## Ir self-diffusion along the Σ11 (113)[1-10] symmetric tilt grain boundary in fcc Ir
DFT-PBEsol results
remark: the same calculation in r2SCAN missed its lab check
E<sub>m</sub>(V_Ir) along [1-10]: 1.15 eV
E<sub>m</sub>(V_Ir) along [33-2]: 2.49 eV
self-interstitial migration barrier along [1-10] (Ir): 0.93 eV
self-interstitial migration barrier along [33-2] (Ir): 1.33 eV